Calculated properties

Task: estimate the HSE06 result for the (101) surface of BaMn2Ge2 (I4/mmm) (3.8 Å film) (remark: doubtful: it includes the strain energy of another functional's geometry).
Answer: surface energy σ 0.78 J/m2

Q: What does r²SCAN+SOC give for a neutral La-site vacancy in La2PdZn4Ga3 (P-4m2, #115) (30-atom cell, from the pure elements) (remark: doubtful: it includes the strain energy of another functional's geometry)?
A: The formation energy is 4.19 eV.

Task: estimate the PBEsol result for a Mn-for-Cu substitution in stannite-type Cu2ZnSnSe4 (1 in 8) (remark: doubtful: the moment doesn't fit the electron count, so bands are partly filled on this k-mesh).
Answer: total magnetic moment per cell 4.517 μ_B and largest single-site spin moment (m_max) 4.020 μ_B

Task: estimate the r²SCAN result for the HgSe(100) surface (Pmn21, #31) (7.9 Å film) (remark: doubtful: a label or description may not fit the structure that was computed).
Answer: electron affinity χ 4.56 eV

Q: What does HSE06 give for the LiSr2RuO6(100) surface (I4/m, #87) (8.2 Å film) (remark: doubtful: the cells may differ in a second way, such as a distortion that only some of them made, so their differences needn't come from the stated change)?
A: The vacuum work function is 5.84 eV.

Q: What does r²SCAN+rVV10 give for As14Au2Te19 (P1, #1) (close pair) (remark: doubtful: the cells may differ in a second way, such as a distortion that only some of them made, so their differences needn't come from the stated change)?
A: The E(pair) − E(isolated defects) is -0.368 eV.

Task: estimate the r²SCAN+D3(BJ)-ATM result for the (100) surface of ScRhPtIn (I-4m2) (12.8 Å film).
Answer: vacuum work function 4.01 eV

Q: What does HSE06 give for the MnPd4Al5(110) surface (P4/mmm, #123) (8.5 Å film)?
A: The density of electronic states g(E) within roughly 0.2 eV on either side of the Fermi level is 0.304 states/eV per atom, the spin polarisation near the Fermi level is -16.68 % and the largest single-site spin moment (m_max) is 3.954 μ_B.

Q: What does GAM give for an Ag-for-Si substitution in Ru2Si (Pnma, #62) (1 in 8)?
A: The density of electronic states g(E) within roughly 0.4 eV on either side of the Fermi level is 0.968 states/eV per atom.

Task: estimate the optB88-vdW result for an As-for-S substitution (site 1 of 5) in Hf3Ta2S5Se5 (P3m1, #156) (1 in 15) (remark: doubtful: it includes the strain energy of another functional's geometry).
Answer: ΔE_sub 1.66 eV

Q: What does WC give for the BaAu3Bi3(0001) surface (P63/m, #176) (4.8 Å film) (remark: doubtful: it includes the strain energy of another functional's geometry)?
A: The surface energy σ is 0.73 J/m2.

Task: estimate the PBEsol result for the CdZnSSe(010) surface (Pm, #6) (10.1 Å film).
Answer: VBM depth below vacuum 5.82 eV

Q: What does PET-MAD-S 1.6 (machine-learned potential) give for Si substituting for Cu in L10 AuCu (P4/mmm) (1 in 16)?
A: The ΔE_sub is 0.48 eV.

Q: What does HSE06 give for Sc2GaF9 (P-3m1, #164)?
A: The computed band-gap energy is 9.05 eV.

Task: estimate the rVV10 result for a nanosheet of In2SeS (P63mc, #186) (4 layers).
Answer: electron affinity χ 5.12 eV

Q: What does r²SCAN give for a neutral In-on-Zn antisite in AgZnIn (P3m1) (27-atom cell, from the pure elements) (remark: doubtful)?
A: The formation energy is -0.13 eV.

Q: What does r²SCAN give for the RuPt2Al4(0001) surface (R-3m, #166) (13.7 Å film)?
A: The density of electronic states g(E) within roughly 0.2 eV on either side of the Fermi level is 0.363 states/eV per atom.

Q: What does rMS-RPBEl give for Ti5SbP2 (I4/mcm, #140)?
A: The density of electronic states g(E) within roughly 0.4 eV on either side of the Fermi level is 0.631 states/eV per atom.

Task: estimate the MACE-MPA-0 (machine-learned potential) result for neutral Si on the Ni site (4-fold site) in La2Ni3ZnSi4 (P-4m2, #115) (30-atom cell, from the pure elements).
Answer: formation energy 0.65 eV

Q: What does r²SCAN+SOC give for Mg4Sn3 (Immm, #71)?
A: The density of electronic states g(E) within roughly 0.2 eV on either side of the Fermi level is 0.352 states/eV per atom.

Q: What does HSEsol give for a Hf-for-Ti substitution (next to 4 Ir, 4 Rh and 4 Ti) in Ti3IrRh2 (P4/mmm, #123) (1 in 12)?
A: The density of electronic states g(E) within roughly 0.4 eV on either side of the Fermi level is 0.730 states/eV per atom.

Task: estimate the HSE06 result for a H-for-O substitution (5-fold site) in YAP (YAlO3) (8.33% H).
Answer: computed maximum gap around the Fermi energy 4.611 eV, computed energy of the lowest unoccupied state relative to the highest occupied state 1.376 eV, total magnetic moment per cell 1 μ_B and largest single-site spin moment (m_max) 0.109 μ_B

Task: estimate the PBEsol result for CaYTeSe (R3m, #160).
Answer: ΔHf -1.72 eV per atom

Q: What does BEEF-vdW give for a neutral Rh-site vacancy (site 3 of 3) in Rh5Sn (Cmmm, #65) (36-atom cell)?
A: The density of electronic states g(E) within roughly 0.4 eV on either side of the Fermi level is 1.236 states/eV per atom.

Task: estimate the r²SCAN result for a Ga-for-Ru substitution in Ru2Al3 (I4/mmm, #139) (1 in 18).
Answer: density of electronic states g(E) within roughly 0.4 eV on either side of the Fermi level 0.236 states/eV per atom

Q: What does LDA give for a neutral Zr-site vacancy in ZrCo5 (F-43m, #216) (24-atom cell, Co-rich) (remark: doubtful: it includes the strain energy of another functional's geometry)?
A: The formation energy is 5.37 eV.

Q: What does PBEsol give for the ZnMoN2(11-20) surface (P63/mmc, #194) (5.8 Å film)?
A: The VBM depth below vacuum is 4.02 eV.

Task: estimate the PBEsol result for Ir2CuZn (P4mm, #99) (remark: without LO-TO splitting).
Answer: ω_max(Γ) 229 cm⁻¹

Q: What does HSE06 give for RbTlZn2Sb2 (P-3m1, #164)?
A: The computed maximum gap around the Fermi energy is 0.980 eV and the computed energy of the lowest unoccupied state relative to the highest occupied state is 0.980 eV.

Task: estimate the PBEsol result for a Nb-for-U substitution in Na4UO5 (I4/m, #87) (1 in 4).
Answer: unit cell dimension a 7.501 Å, c-axis lattice parameter 4.614 Å, ⟨dNN⟩ (dopant site, 4-fold coordination) 1.949 Å and ΔV/V (per-atom volumes) -1.088 %

Task: estimate the r²SCAN result for Zr2Ti2C3 (C2/m, #12).
Answer: density of electronic states g(E) within roughly 0.2 eV on either side of the Fermi level 0.389 states/eV per atom

Task: estimate the r²SCAN result for RbAgInCl6 (C2, #5).
Answer: minimum nearest-neighbour distance 2.453 Å